Simulation summary

1. CrSCl in P3m1, two-dimensional (2D) nanosheet, 2-layer: DFT-LDA (remark: doubtful) ionization potential 6.14 eV
2. (1 1 0) TiRuPtAl surface in P4mm, 11.1 Å thick film: r2SCAN+D3(BJ) surface energy 2.09 J/m²
3. BiSb3Se2Te4 in Pm: rev-vdW-DF2 volume 31.4 Å³ per atom
4. La5InTe4 in I4/m, P substituting for Te, 1 in 16: DFT-LDA density of states within about 0.4 eV of the Fermi level 0.467 states/eV per atom
5. TiGeO4 in Cmmm, neutral antisite titanium on the germanium sublattice, supercell size: 24 atoms: r2SCAN meta-GGA calculated widest gap near the Fermi level 1.874 eV, calculated gap between filled and empty levels 1.874 eV
6. Sr2Pd3 in Cmce: DFT (PBEsol) volume 22.7 Å³ per atom
7. In4NP2As in Cm, (010) surface, 8.0 Å film: r2SCAN meta-GGA mean distance to the nearest neighbour 2.338 Å, distance between the film's outermost nuclei 7.145 Å, shortest distance between two atoms 2.079 Å
8. Ir3SeSTe4 in Cm: MS1 (remark: doubtful: it includes the strain energy of another functional's geometry) energy of mixing from Ir3Se2Te4 and Ir3S2Te4 in the C2/m structure 0.866 meV/atom